Simulation summary

| Crystal | Symmetry | Functional | C44 [GPa] | Maximum spin magnetic moment on a single atom [Bohr magnetons] | ν_VRH | Speed of sound (longitudinal, polycrystalline) [km/s] | Polycrystalline shear wave velocity [km/s] | θ_D^el [K] |
|---|---|---|---|---|---|---|---|---|
| Ti2Co6B | Fm-3m | GGA-PBEsol | 120.9 | 0.150 | 0.282 | 6.830 | 3.763 | 569.8 |